Task: estimate the PBE0 result for Bi2 Hf1 O6 Pb1 (Pmm2, orthorhombic).
Answer: calculated smallest direct gap 2.787 eV

Q: What does PBEsol give for Al1 As2 Cu1 P2 (C2, monoclinic)?
A: The enthalpy of formation is -0.1 eV per atom.

Task: estimate the SCAN result for CsTlBr2 (P-3m1).
Answer: calculated band gap 3.4 eV

Q: What does PBEsol give for As1 K1 O2 (R-3m, rhombohedral) (remark: doubtful)?
A: The directionally averaged hole effective mass (harmonic mean) is 2.241 m₀.

Q: What does SevenNet-0+D3(BJ) (machine-learned potential) give for GeSiO4 (Imm2)?
A: The enthalpy of formation is -2.2 eV per atom.

Task: estimate the PBEsol result for CuCoTiO4 (Imma) (-1.5% biaxial strain in the (001) plane).
Answer: strain energy per atom 3.929 meV per atom and mean biaxial stress (tension positive) -4.069 GPa

Q: What does r2SCAN give for AuAlO2 (P3m1)?
A: The V/N is 13 A^3/atom.

Q: What does PBEsol give for C2 Si1 W1 (P3m1, trigonal)?
A: The electronic DOS in a window of about ±0.2 eV centered on the Fermi energy is 0.272 states/eV per atom and the mean magnitude of the group velocity on the Fermi surface is 4.545 10⁵ m/s.